r²SCAN+rVV10 predicts that SbAsTe3 [Pnma] has a Sb-projected mean phonon frequency of 95 cm^-1, an As-projected mean phonon frequency of 120 cm^-1 and a Te-projected mean phonon frequency of 94 cm^-1. r²SCAN + SOC predicts that holes in Sc2O2Te [I4/mmm] (remark: The undoped crystal's own electrons and holes change the coefficient by 10 μV/K or more up to 10¹⁹ per cm³ at 600 K and up to 10²⁰ at 900 K, and the second set's often at heavier doping and lower temperature too. Those values hang on the gap, and on giving electrons and holes the same relaxation time. r2SCAN usually makes a gap too narrow. HSE06 gives these bands a gap of 0.55 eV) has a Seebeck coefficient at 600 K and a carrier concentration of 1e+18 cm⁻³ of 281 μV K⁻¹, a Seebeck coefficient at 600 K and a carrier concentration of 1e+19 cm⁻³ of 347 μV K⁻¹, a Seebeck coefficient at 600 K and a carrier concentration of 1e+20 cm⁻³ of 273 μV K⁻¹ and a Seebeck coefficient at 600 K and a carrier concentration of 1e+21 cm⁻³ of 91 μV K⁻¹. r²SCAN predicts that Ba₆Lu₂W₃O₁₈ [R3̄m] has a one-dimensional rms displacement of Ba atoms at 0 K of 0.037 Å, a one-dimensional rms displacement of Lu atoms at 0 K of 0.028 Å, a one-dimensional rms displacement of W atoms at 0 K of 0.026 Å and a one-dimensional rms displacement of O atoms at 0 K of 0.061 Å. r²SCAN+rVV10 gives La₄N₂Te₂S [C2/m] (calculated at 600 K) a heat-carrier mean free path (median) of 8.5 nm, a median speed of heat-carrying phonons of 2.0 km/s and a median lifetime of heat-carrying phonons of 5.0 ps. r²SCAN + SOC gives free holes in ordered Ba₀.₅Sr₀.₅O [R3̄m] a Seebeck coefficient at 300 K and a carrier concentration of 1e+18 cm⁻³ of 752 μV K⁻¹, a Seebeck coefficient at 300 K and a carrier concentration of 1e+19 cm⁻³ of 555 μV K⁻¹, a Seebeck coefficient at 300 K and a carrier concentration of 1e+20 cm⁻³ of 362 μV K⁻¹ and a Seebeck coefficient at 300 K and a carrier concentration of 1e+21 cm⁻³ of 196 μV K⁻¹. r²SCAN gives KGaPH [P3m1] a r.m.s. amplitude of thermal vibration of H along the c-axis at T = 298 K of 0.144 Å and a H RMS displacement ⊥ c at 298 K of 0.193 Å. r²SCAN gives η-Ti₃NiAl₂N a ħω_p of 1.6 eV, a ⟨v_F²⟩^(1/2) of 0.22 ×10⁶ m/s, a logarithmic average phonon frequency ω_log of 30 meV, a λ-weighted rms phonon frequency √⟨ω²⟩ of 36 meV, a λ⟨ω²⟩ of 230 meV² and an energy below which phonons contribute 50% of the EPC constant λ of 29 meV. r²SCAN predicts that Ti₄Cu₂O [Fd3̄m] has an average linear thermal expansion coefficient at 100 K of 4.0 ppm/K, an average linear thermal expansion coefficient at 200 K of 7.4 ppm/K, an average linear thermal expansion coefficient at 300 K of 8.7 ppm/K, an average linear thermal expansion coefficient at 400 K of 9.2 ppm/K, an average linear thermal expansion coefficient at 500 K of 9.5 ppm/K and an average linear thermal expansion coefficient at 700 K of 9.8 ppm/K. HSE06 + SOC predicts that electron carriers in CuInZrS₃ [Cmcm] has a Seebeck coefficient at 600 K and a carrier concentration of 1e+18 cm⁻³ of -679 μV K⁻¹, a Seebeck coefficient at 600 K and a carrier concentration of 1e+19 cm⁻³ of -481 μV K⁻¹, a Seebeck coefficient at 600 K and a carrier concentration of 1e+20 cm⁻³ of -285 μV K⁻¹ and a Seebeck coefficient at 600 K and a carrier concentration of 1e+21 cm⁻³ of -102 μV K⁻¹. r²SCAN predicts that ZnBeGe₂N₄ [I4̄] (calculated at 300 K) has a phonon frequency at which cumulative κ_lat reaches 50% of the total of 96 cm^-1 and a phonon frequency at which cumulative κ_lat reaches 90% of the total of 164 cm^-1. r²SCAN+rVV10 predicts that ordered CdTe₀.₅S₀.₅ [P4̄m2] (calculated at 300 K) has a κ_lat of 3.8 W/m·K, an isotopically pure lattice thermal conductivity of 3.8 W/m·K, a κ_lat (grain size 100 nm) of 2.1 W/m·K, a lattice thermal diffusivity α_L of 2.8 mm²/s, a volumetric heat capacity at constant volume of 1.34 MJ/(m³ K) and an anharmonic linewidth/frequency (heat-capacity-weighted, %) of 2.2. HSE06 + SOC gives barium silicide [P4₃32] a thermoelectric power of the undoped crystal at 300 K with density-of-states scattering of 583 μV K⁻¹, a thermoelectric power of the undoped crystal at 600 K with density-of-states scattering of 318 μV K⁻¹ and a thermoelectric power of the undoped crystal at 900 K with density-of-states scattering of 233 μV K⁻¹. r²SCAN+U predicts that NiTeO₄ [Imma] (calculated at 300 K) has an a-axis phonon thermal conductivity κ_ph of 12 W/m·K, a lattice thermal conductivity κ_l in the b direction of 22 W/m·K and a lattice thermal conductivity along [001] of 10 W/m·K. HSE06 + SOC predicts that Cu2InGaS4 [I-4] has an intrinsic electrical conductivity in the a direction divided by the relaxation time at 900 K of 0.00024 ×10¹⁸ per Ω m s and a relaxation-time-normalized electrical conductivity of the undoped crystal parallel to the c axis at 900 K of 0.00023 ×10¹⁸ per Ω m s. r²SCAN predicts that Al₂CTe [I4̄2d] has a formation energy from the elements of -0.26 eV/atom. r²SCAN predicts that Ba₂ZnGe₂OS₆ [P4̄2₁m] (calculated at 300 K) has a phonon frequency at 50% of cumulative κ_lat (grain size 100 nm) of 39 cm^-1 and a phonon frequency at 90% of cumulative κ_lat (grain size 100 nm) of 105 cm^-1.